Crystal, Space group, Case, Functional, Remark, Result, expt.
trigonal Ag2Al3, P-3m1, -, WC, -, density of states within about 0.2 eV of the Fermi level 0.357 states/eV per atom, -
AlNbSe2Te2, -, sheet, optB88-vdW, -, density of states within about 0.2 eV of the Fermi level 0.330 states/eV per atom, -
rock-salt zirconium carbide, -, -, AM05, -, density of states within about 0.2 eV of the Fermi level 0.154 states/eV per atom; mean Fermi velocity 5.583 10⁵ m/s; shear modulus (Hill average) 171.3 GPa; Young's modulus (Hill average) 413.9 GPa; elastic constant C11 500.6 GPa; elastic constant C12 104.4 GPa, "shear modulus = 172 GPa (single crystal, 298 K, carbon-deficient, C/Zr 0.89-0.94), Young's modulus = 382 GPa (cubic, 293 K), C11 = 472 GPa (single crystal, 298 K, carbon-deficient, ZrC0.89 to ZrC0.94), C12 = 98.7 GPa (cubic, single crystal, 298 K)"
orthorhombic LaPt2GePb, Pmm2, -, PBEsol, -, density of states within about 0.2 eV of the Fermi level 0.575 states/eV per atom, -
PdCuSn8, C222, -2.4% uniaxial strain along [100], PW91, -, density of states within about 0.2 eV of the Fermi level 0.412 states/eV per atom, -
tetragonal RbBaInP2, P-4m2, -, PBE, doubtful, density of states within about 0.2 eV of the Fermi level 0.153 states/eV per atom, -
purple plague (AuAl2), Fm-3m, at 5 GPa, PBEsol, -, "density of states within about 0.2 eV of the Fermi level 0.294 states/eV per atom; mean Fermi velocity 11.02 10⁵ m/s; Drude plasma energy (mean over directions) 7.708 eV; resistivity times mean free path, ρλ (mean over directions) 9.926 10⁻¹⁶ Ω m²", -
monoclinic Zr2TiPdSi4, Pm, -, SCAN, -, density of states within about 0.2 eV of the Fermi level 0.373 states/eV per atom, -
orthorhombic AgGa2As2, Cmmm, -, LDA, "doubtful: the k-mesh, or the interpolation on it, may be too coarse", density of states within about 0.2 eV of the Fermi level 0.407 states/eV per atom, -
monoclinic ordered ZnSnS1.5Se0.5, Pm, -, LDA, doubtful, density of states within about 0.2 eV of the Fermi level 0.097 states/eV per atom, -
ZrZn2, Fd-3m, on the lattice of ZrFe2, PBEsol, -, density of states within about 0.2 eV of the Fermi level 1.125 states/eV per atom, -
Hf2Zr3N5, R-3m, "+2.4% uniaxial strain along [1-100], other dimensions held", PBEsol, -, "density of states within about 0.2 eV of the Fermi level 0.348 states/eV per atom; energy relative to the unstrained cell 9.191 meV/atom; uniaxial stress, positive in tension 10.59 GPa", -
hexagonal CdSiSe2, P-6m2, -1% strain applied along the [0001] axis, LDA, -, "density of states within about 0.2 eV of the Fermi level 0.284 states/eV per atom; energy relative to the unstrained cell 0.558 meV/atom; uniaxial stress, positive in tension -0.599 GPa", -
orthorhombic Mn2Co2N, Cmmm, "+1.5% [100] uniaxial strain, lateral dimensions fixed", PBEsol, -, "density of states within about 0.2 eV of the Fermi level 0.777 states/eV per atom; spin polarisation near the Fermi level 14.78 %; largest spin moment on one atom 2.567 μB; energy relative to the unstrained cell 2.180 meV/atom; uniaxial stress, positive in tension 4.432 GPa", -
Ag2Cu3, R-3m, +3.38% shear strain between [1-100] and [0001], LDA, -, density of states within about 0.2 eV of the Fermi level 0.289 states/eV per atom, -
cubic TaVCo4, F-43m, -, PBEsol, -, density of states within about 0.2 eV of the Fermi level 1.722 states/eV per atom; spin polarisation near the Fermi level -4.18 %; largest spin moment on one atom 0.217 μB, -
orthorhombic Zr3NbN4, Cmmm, -, revPBE, -, density of states within about 0.2 eV of the Fermi level 0.377 states/eV per atom, -
Cu, Fm-3m, at 4 GPa, r2SCAN+D3(BJ), -, density of states within about 0.2 eV of the Fermi level 0.277 states/eV per atom; mean Fermi velocity 11.64 10⁵ m/s, -
tetragonal CdMnSb2, P4/nmm, -, PBE+D2, doubtful, density of states within about 0.2 eV of the Fermi level 0.480 states/eV per atom, -
NaBi, P4/mmm, -, optB88-vdW, -, density of states within about 0.2 eV of the Fermi level 0.404 states/eV per atom; mean Fermi velocity 10.18 10⁵ m/s, -
BaNiOSe, Cmcm, -0.5% uniaxial strain along [100], PBE, -, "density of states within about 0.2 eV of the Fermi level 0.715 states/eV per atom; energy relative to the unstrained cell 0.195 meV/atom; uniaxial stress, positive in tension -0.356 GPa", -
cubic Si4Ge3C, P-43m, +1% strain applied along the [111] axis, GFN1-xTB (tight binding), -, "density of states within about 0.2 eV of the Fermi level 0.125 states/eV per atom; energy relative to the unstrained cell 0.873 meV/atom; uniaxial stress, positive in tension 1.457 GPa", -
RuCoSi2, P4/mmm, -, WC, -, density of states within about 0.2 eV of the Fermi level 0.461 states/eV per atom, -
Si4C3Ge, Amm2, +0.8% uniaxial strain along [010], r2SCAN, -, "density of states within about 0.2 eV of the Fermi level 0.094 states/eV per atom; energy relative to the unstrained cell 0.672 meV/atom; uniaxial stress, positive in tension 2.170 GPa", -
cubic Pt2MnGa, Fm-3m, keeping the Co2MnGa lattice, PBEsol, -, density of states within about 0.2 eV of the Fermi level 0.641 states/eV per atom; mean Fermi velocity 4.236 10⁵ m/s; spin polarisation near the Fermi level -39.17 %; elastic constant C11 414.2 GPa; elastic constant C12 682.0 GPa; elastic constant C44 236.1 GPa, -
monoclinic ordered NiGe0.5Si0.5, P21, -1.2% isotropic strain within the (001) plane, PBEsol, -, "density of states within about 0.2 eV of the Fermi level 0.370 states/eV per atom; energy relative to the unstrained cell 1.595 meV/atom; mean in-plane stress, positive in tension -1.689 GPa", -
cubic hafnium diselenide, Fm-3m, -, RPBE, -, density of states within about 0.2 eV of the Fermi level 0.268 states/eV per atom; mean Fermi velocity 5.214 10⁵ m/s, -
cubic TaGe, F-43m, -, LDA+SOC, -, density of states within about 0.2 eV of the Fermi level 0.888 states/eV per atom; mean Fermi velocity 3.452 10⁵ m/s, -
cubic LaPdSn, F-43m, -, r2SCAN, -, density of states within about 0.2 eV of the Fermi level 1.698 states/eV per atom; mean Fermi velocity 1.948 10⁵ m/s, -
monoclinic MoReTe4, Cm, applied [010]–[100] shear of +2.25%, LDA, -, density of states within about 0.2 eV of the Fermi level 0.445 states/eV per atom, -
tetragonal ZrTaN2, P4/mmm, -, PBEsol, -, density of states within about 0.2 eV of the Fermi level 0.392 states/eV per atom, -
rhombohedral AlBNSb, R3m, keeping the AlBNAs lattice, r2SCAN+D3(BJ), -, density of states within about 0.2 eV of the Fermi level 0.120 states/eV per atom, -